r2SCAN+SOC run on SrY3In4 in P4/mmm finished: mean density of states in a window of roughly ±0.4 eV centred on E_F = 0.540 states/eV per atom
HSE06 hybrid DFT run on intermetallic Hf₂PdAl₃ in P6₃/mmc, Si replacing Al, 1 in 18 finished: mean density of states in a window of roughly ±0.4 eV centred on E_F = 0.585 states/eV per atom
MS1 run on Hf2Si in I4/mcm, Nb substituting for Hf, 1 in 16 finished: mean density of states in a window of roughly ±0.4 eV centred on E_F = 0.428 states/eV per atom
vdW-DF2 run on Zr₅NbB₅ (zirconium niobium boride) in C2/m finished: mean density of states in a window of roughly ±0.4 eV centred on E_F = 0.522 states/eV per atom
SCAN run on B19 PtTi in Pmma finished: mean density of states in a window of roughly ±0.4 eV centred on E_F = 0.816 states/eV per atom
GGA-PBEsol run on Ca₂FeN₂ (calcium iron nitride) in C2/m, S replacing N (next to 2 Fe), 1 in 12 (remark: not the ground state) finished: mean density of states in a window of roughly ±0.4 eV centred on E_F = 0.386 states/eV per atom, spin polarisation in the vicinity of the Fermi level = 1.10 %, cell spin magnetic moment = 10.82 μ_B, largest local magnetic moment (spin contribution) = 1.442 μ_B
r2SCAN meta-GGA run on ZrCuGe (zirconium copper germanide) in I4/mmm finished: mean density of states in a window of roughly ±0.4 eV centred on E_F = 0.314 states/eV per atom
optPBE-vdW run on MAX-phase GaTi₂C finished: mean density of states in a window of roughly ±0.4 eV centred on E_F = 0.402 states/eV per atom
HSE06 hybrid DFT run on Mo₂CSi in P-6m2, Nb replacing Mo, 1 in 18 finished: mean density of states in a window of roughly ±0.4 eV centred on E_F = 0.365 states/eV per atom
r2SCAN meta-GGA run on In₅CP₂N₂ in C2/m finished: mean density of states in a window of roughly ±0.4 eV centred on E_F = 0.412 states/eV per atom
HSE06 hybrid DFT run on D019 Ir₃W, Zr replacing W, 1 in 6 finished: mean density of states in a window of roughly ±0.4 eV centred on E_F = 0.378 states/eV per atom
LAK run on Ti2MoWGe4Si4 in C222 finished: mean density of states in a window of roughly ±0.4 eV centred on E_F = 0.316 states/eV per atom
r2SCAN+D3(BJ)-ATM run on Ba₂WInO₆ (barium tungsten indium oxide) in Fm-3m finished: mean density of states in a window of roughly ±0.4 eV centred on E_F = 0.591 states/eV per atom
HSE06 hybrid DFT run on T′-CuLa₂O₄ in I4/mmm, Br replacing O (6-fold site), 1 in 20 finished: mean density of states in a window of roughly ±0.4 eV centred on E_F = 0.052 states/eV per atom
GGA-PBEsol run on Ti2Pt3Pd3 in P63/mmc, neutral Pt vacancy, 48-atom cell finished: mean density of states in a window of roughly ±0.4 eV centred on E_F = 0.402 states/eV per atom
r2SCAN+SOC run on Sc6As2Te3Se in C2/m finished: mean density of states in a window of roughly ±0.4 eV centred on E_F = 0.504 states/eV per atom
r2SCAN+SOC run on NbPd5 in C2/m, Pt substituting for Pd (site 2 of 3), 5% Pt finished: mean density of states in a window of roughly ±0.4 eV centred on E_F = 0.740 states/eV per atom
r2SCAN meta-GGA run on intermetallic Mg₃HfCo₈ in P3m1, neutral Mg on the Co site (site 3 of 4), 36-atom cell finished: mean density of states in a window of roughly ±0.4 eV centred on E_F = 0.772 states/eV per atom, spin polarisation in the vicinity of the Fermi level = -51.34 %, cell spin magnetic moment = 33.75 μ_B, largest local magnetic moment (spin contribution) = 1.849 μ_B
GGA-PBEsol run on ZrPdGe (zirconium palladium germanide) in Cmc2₁ finished: mean density of states in a window of roughly ±0.4 eV centred on E_F = 0.296 states/eV per atom
r2SCAN meta-GGA run on TiNbMo5 in Fmm2 finished: mean density of states in a window of roughly ±0.4 eV centred on E_F = 0.779 states/eV per atom
HSE12 run on LaRh₆Se₈ (lanthanum rhodium selenide) in R-3, P replacing Se (3-fold site), 1 in 16 finished: mean density of states in a window of roughly ±0.4 eV centred on E_F = 0.306 states/eV per atom
GGA-PBEsol run on Pd₂Sr₂Si₃Ge₃ in C2 finished: mean density of states in a window of roughly ±0.4 eV centred on E_F = 0.335 states/eV per atom, SrPdSi₃–SrPdGe₃ mixing energy (I4mm endmembers as reference) = 6.814 meV atom⁻¹
HSE12 run on Y6CoCu5 in Immm finished: mean density of states in a window of roughly ±0.4 eV centred on E_F = 0.510 states/eV per atom
HSE06 hybrid DFT run on intermetallic Ba₂Au₄Ga₃Sn in C222, Ni replacing Au (site 2 of 3), 1 in 12 finished: mean density of states in a window of roughly ±0.4 eV centred on E_F = 0.377 states/eV per atom